{"formula": "V_Ge near the interface of Si0.5Ge0.5 grown pseudomorphically on Si(001)", "case": "4.9 Å from interface 1 on the Si0.5Ge0.5 side, at a site with 2 Ge and 2 Si nearest neighbours", "xc": "TASK", "remark": "one site in one model; the same calculation in HSE06 missed its lab check", "(0/-1) charge transition level above the VBM of Si0.5Ge0.5 [eV]": 0.27, "(-1/-2) charge transition level above the VBM of Si0.5Ge0.5 [eV]": 0.31}
{"formula": "a Si dangling bond (backed by one Ge, one O and one Si) near the interface of SiO2 on Si0.5Ge0.5(001) strained to Si", "case": "0.7 Å into the Si0.5Ge0.5 from interface 2", "xc": "HSE", "remark": "one site in one model; one charge is only metastable; this method failed its lab check on Si and SiC", "(0/-1) charge transition level above the VBM of Si0.5Ge0.5 [eV]": 0.86, "E_CBM(Si0.5Ge0.5) − ε(0/-1) [eV]": -0.12, "trap energy ET − EV for the 0/-1 transition, with respect to the a-SiO2 valence band [eV]": 5.54, "CTL (0/-1) depth below the a-SiO2 CBM [eV]": 1.93}
{"formula": "H_i near the HfO2/SiO2/Si0.5Ge0.5(001) interface (Si0.5Ge0.5 strained to Si)", "case": "0.3 Å into the Si0.5Ge0.5 from interface 1, the upper (001) face of Si0.5Ge0.5 against SiO2, bonded to 1 Ge + 1 Si at charge +1, bonded to 1 Si at charge -1", "xc": "HISS", "remark": "one site in one model; a metastable level in HSE06; a lower state of another sort isn't counted; the same calculation in HSE06 missed its lab check", "(+1/0) charge transition level above the VBM of Si0.5Ge0.5 [eV]": 0.57, "(0/-1) charge transition level above the VBM of Si0.5Ge0.5 [eV]": 0.42}